Calculated properties

compound & symmetry & functional & result \\
\hline
Cs$_2$N$_2$SZn$_3$ & P6/mmm, no. 191 & SevenNet-l3i5 (machine-learned potential) & c$_{11}$ 76.65 GPa; c$_{12}$ 89.50 GPa; c$_{13}$ -6.11 GPa; c$_{33}$ 18.32 GPa; c$_{44}$ -9.23 GPa \\
PdPtS$_2$Se$_2$ & P2$_1$, no. 4 & rev-vdW-DF2 & B$_0$ 46 GPa \\